Simulation summary

Formula	Case	Functional	Remark	Result
polar orthorhombic (Pca21) Hf0.5Zr0.5O2 with Ba on 3.12% of the cation sites and compensating vacancies on 1.56% of the O sites	(001) film at -1% biaxial strain, one quasi-random Zr16Hf15BaO63 cell, uniform polarization reversal with oxygen crossing the cation planes, through Pbcm	r2SCAN	not checked against measurements	transition-state energy for polarization switching, relative to the initial polar state 149.2 meV per formula unit; energy difference between the reversed and initial states at fixed dopant positions 0.7 meV per formula unit; P_s = ΔP/2 along the c axis 64.2 μC/cm²
wurtzite AlN with Ca on 2.08% of the cation sites and O on 2.08% of the anion sites	stress-free, one quasi-random Al47CaN47O cell, lowest unconstrained path found for polarization reversal in 48 formula units	PBEsol	not checked against measurements	transition-state energy for polarization switching, relative to the initial polar state 84.0 meV per formula unit
Si,C-codoped wurtzite Al0.67Sc0.33N with 2.08% of the cation sites occupied by Si and 2.08% of the anion sites by C	stress-free, one quasi-random Al31Sc16SiCN47 cell, lowest unconstrained path found for polarization reversal in 48 formula units	PBEsol	not checked against measurements	transition-state energy for polarization switching, relative to the initial polar state 56.3 meV per formula unit
wurtzite AlN with Si on 6.25% of the cation sites and compensating vacancies on 2.08% of the cation sites	(0001) film at +3% biaxial strain, one quasi-random Al44Si3N48 cell, uniform polarization reversal through the layered hexagonal structure	HSE06 on r2SCAN+rVV10 geometries	not checked against measurements	transition-state energy for polarization switching, relative to the initial polar state 205.9 meV per formula unit
HfO2 (polar orthorhombic, No. 29) doped with Ba and Mo on 3.12% and 3.12% of the cation sites respectively	stress-free, one quasi-random Hf30BaMoO64 cell, uniform polarization reversal through the tetragonal structure	LDA	not checked against measurements	transition-state energy for polarization switching, relative to the initial polar state 55.1 meV per formula unit; energy difference between the reversed and initial states at fixed dopant positions -12.6 meV per formula unit; P_s = ΔP/2 along the c axis 55.9 μC/cm²
polar orthorhombic (Pca21) ZrO2 with Lu on 6.25% of the cation sites and compensating vacancies on 1.56% of the O sites	(111) film at 0% biaxial strain, one quasi-random Zr30Lu2O63 cell, lowest unconstrained path found for polarization reversal in 32 formula units	HSE06 on r2SCAN+rVV10 geometries	not checked against measurements	transition-state energy for polarization switching, relative to the initial polar state 28.2 meV per formula unit
polar orthorhombic HfO2 with Sn substituting for 6.25% of the cations	(111) film at +2% biaxial strain, one quasi-random Hf30Sn2O64 cell, uniform polarization reversal through the tetragonal structure	r2SCAN	not checked against measurements; the tetragonal structure is distorted	transition-state energy for polarization switching, relative to the initial polar state 66.8 meV per formula unit; energy difference between the reversed and initial states at fixed dopant positions 6.2 meV per formula unit; P_s = ΔP/2 along the c axis 42.6 μC/cm²
HfO2 (polar orthorhombic, No. 29) doped with Ba and Nb on 6.25% and 12.5% of the cation sites respectively	stress-free, one quasi-random Hf26Nb4Ba2O64 cell, uniform polarization reversal with the polar and spacer layers swapping roles	r2SCAN	not checked against measurements	transition-state energy for polarization switching, relative to the initial polar state 26.8 meV per formula unit; energy difference between the reversed and initial states at fixed dopant positions -11.2 meV per formula unit; P_s = ΔP/2 along the c axis 46.6 μC/cm²
wurtzite Al0.75Sc0.25N with Si on 8.33% of the cation sites and C on 8.33% of the anion sites	stress-free, one quasi-random Al32Sc12Si4C4N44 cell, uniform polarization reversal through the layered hexagonal structure	HSE06 on r2SCAN+rVV10 geometries	not checked against measurements	transition-state energy for polarization switching, relative to the initial polar state 170.3 meV per formula unit
non-centrosymmetric orthorhombic Pca21 HfO2 co-substituted with N on 1.56% of the anion positions and F on 1.56% of the anion positions	stress-free, Hf32O62NF cell, uniform polarization reversal with the polar and spacer layers swapping roles	LDA	not checked against measurements; another path to the same state is lower	transition-state energy for polarization switching, relative to the initial polar state 142.9 meV per formula unit
Sr and Ge co-doped wurtzite AlN (8.33% and 8.33% of cation sites, respectively)	stress-free, one quasi-random Al40Sr4Ge4N48 cell, uniform polarization reversal through the layered hexagonal structure	HSE06 on r2SCAN+rVV10 geometries	not checked against measurements	transition-state energy for polarization switching, relative to the initial polar state 319.1 meV per formula unit
polar orthorhombic (Pca21) Hf0.5Zr0.5O2 with Sc on 3.12% of the cation sites and F on 1.56% of the anion sites	stress-free, one quasi-random Zr16Hf15ScO63F cell, lowest unconstrained path found for polarization reversal in 32 formula units	HSE06 on r2SCAN+rVV10 geometries	not checked against measurements	transition-state energy for polarization switching, relative to the initial polar state 65.7 meV per formula unit